formula  symmetry  system  theory  result
Hf3Si2  P4/mbm  neutral interstitial Hf, 30 atoms/cell  r2SCAN meta-GGA  density of states N(E) averaged over approximately EF ± 0.4 eV 0.463 states/eV per atom
Ti4Nb3N7  C2/m  -  r2SCAN meta-GGA  density of states N(E) averaged over approximately EF ± 0.4 eV 0.379 states/eV per atom
rock-salt HfC  Fm-3m  -  r2SCAN+SOC  density of states N(E) averaged over approximately EF ± 0.4 eV 0.119 states/eV per atom
spinel Mg2VO4  -  Cu-on-Mg substitution, 1 out of 8  vdW-DF-C09  density of states N(E) averaged over approximately EF ± 0.4 eV 0.341 states/eV per atom; spin polarisation in the vicinity of the Fermi level 97.10 %; M_tot per cell 3 μ_B; largest on-site spin moment 0.858 μ_B